| Crystal | Symmetry | System | Method | Lowest optical phonon at the zone centre (negative if imaginary) [cm⁻¹] |
|---|---|---|---|---|
| In2GaAlN4 | P21 | - | GGA-PBEsol | 97.69 |
| L12 TiPt$_{3}$ | Pm$\bar{3}$m | ε$_{biax}$ = -2.4% in the (001) plane | r²SCAN | 88.27 |
| CrCl$_{3}$ (chromium(III) chloride) | - | two-dimensional structure, under an in-plane biaxial strain of +3% | GGA-PBE | 100.5 |
| PbGeC$_{2}$ | P$\bar{4}$m2 | uniaxial strain ε = +1% along [110] | PET-OMat-S (machine-learned potential) | 130.9 |